DFT results

NiGaAlO₄ (Imma), gap: HSE06, wavelength: 279, period: 113, width: 34, height: 169 by Meep, on r²SCAN with the gap of HSE06 → wire-grid extinction ratio at 279 nm 0.6 dB, wire-grid transmittance at 279 nm 98 %